tetragonal Pd4SeO3 in No. 121 by MACE-MPA-0 (machine-learned potential) => vt (polycrystal) 1.843 km/s, θD from the mean sound velocity 252.2 K